Calculated properties

At the r2SCAN meta-GGA level, AuCuCl6 [R-3] shows a density of 4.406 g/cm³, a mean distance to the nearest neighbour of 2.391 Å, a lattice constant a of 6.146 Å, a lattice constant c of 16.36 Å and a mean distance from the Cl site to its 2 nearest neighbours of 2.398 Å.

At the HSE06 hybrid DFT level, TaWNbC3 [P3m1] shows a computed band gap of 0.00 eV.

According to DFT (PBEsol), RbGeO [I4/mmm] (under 1 GPa) has a density of states within about 0.2 eV of the Fermi level of 0.173 states/eV per atom.

According to r2SCAN meta-GGA, Pb4CdSe2Te3 [I4mm] has a volume of 31.5 Å³/atom.

According to DFT (PBEsol), ordered Fe2CoSi0.25Ge0.75 [P-43m] has a computed band gap of 0.00 eV.

At the DFT (PBEsol) level, VTi2Si2C5 [P3m1] (on the lattice of NbTi2Si2C5) shows a density of states within about 0.2 eV of the Fermi level of 0.530 states/eV per atom, a spin polarisation near the Fermi level of 23.23 %, a shear modulus (Hill average) of 67.21 GPa, a Young's modulus (Hill average) of 176.6 GPa, an elastic constant C11 of 295.2 GPa and an elastic constant C12 of 99.43 GPa.

At the BLYP level, InGaZnO4 [R3m] (ε_biax = -1.5% in the (11-20) plane) shows a volume of 12.4 Å³/atom.

According to PET-OMat-S (machine-learned potential), Hf3VS2Se6 [P3m1] (remark: doubtful: it includes the strain energy of another functional's geometry) has an energy of formation of -1.17 eV/atom.

At the r2SCAN meta-GGA level, TiPt9Cu2 [I4/mmm] (I4/mmm atomic arrangement with 67% mixed pairs) shows a density of 18.20 g/cm³, a mean distance to the nearest neighbour of 2.721 Å, a lattice constant a of 5.508 Å and a lattice constant c of 23.21 Å.

According to DFT (PBEsol), CrAsSiO [Pmmn] (FM configuration) has a lattice constant a of 3.978 Å, a lattice constant b of 3.978 Å, a lattice constant c of 8.206 Å, a density of 4.374 g/cm³ and a mean distance to the nearest neighbour of 2.247 Å.

At the LAK level, TiNi2Ga [P4/mmm] (+1.6% biaxial strain in (001), no Poisson relaxation) shows a density of states within about 0.2 eV of the Fermi level of 0.741 states/eV per atom and a mean Fermi velocity of 2.704 10⁵ m/s.

At the DFT (PBEsol) level, TiSSe [I212121] (uniaxial [010] strain of -1%) shows a hole mass (harmonic mean over directions) of 0.757 m_e, an energy relative to the unstrained cell of 0.257 meV/atom and a uniaxial stress, positive in tension of -0.165 GPa.

At the HISS level, C4H12I4N2 [P-1] shows a computed smallest direct gap of 3.256 eV and a hole mass (harmonic mean over directions) of 1.344 m_e.

According to PET-OMat-S (machine-learned potential), Ti3VRh4 [I4/mmm] (remark: without LO-TO splitting) has a top optical phonon of 283 cm-1.

At the HSE06+BSE level, Gd2CN2O2 [P-3m1] (remark: doubtful) shows a binding energy of the lowest direct exciton of 0.679 eV and a refractive index at 589 nm with excitons of 2.058.

According to vdW-DF, AuAg2S2 [I4/mmm] has an energy of formation of -0.14 eV/atom.

At the r2SCAN meta-GGA level, ZrV2N [Cmmm] (under 15 GPa) shows a density of states within about 0.2 eV of the Fermi level of 0.824 states/eV per atom and a mean Fermi velocity of 2.381 10⁵ m/s.

At the rev-vdW-DF2 level, Fe8S4TeSe3 [I4mm] shows a volume of 17.5 Å³/atom.

According to DFT (PBEsol), CoPb2 [C2/m] has a bulk modulus of 65 GPa.

At the DFT (PBEsol) level, TaCo6Cu [P4/mmm] (uniaxial [001] strain of +1%) shows a mean transverse strain of -0.371 %.

At the r2SCAN meta-GGA level, NaMg2Zn2Bi3 [R-3m] shows a density of states within about 0.2 eV of the Fermi level of 0.019 states/eV per atom.

According to MACE-MPA-0 (machine-learned potential), PdNiCu3 [C2/c] has a lowest optical phonon at the zone centre (negative if imaginary) of 73.74 cm⁻¹.

At the HSE06 hybrid DFT level, cubic K2TeBr6 shows a computed smallest direct gap of 2.878 eV and a hole mass (harmonic mean over directions) of 1.653 m_e.

At the PBEsol+DMFT level, MoP2 [Cmc21] (ε_biax = -0.8% in the (001) plane) shows a largest lasting moment of a d shell in the paramagnet of 0.000 μB, a largest instantaneous moment of a d shell of 1.703 μB and a mass enhancement of the quasiparticles of 1.077.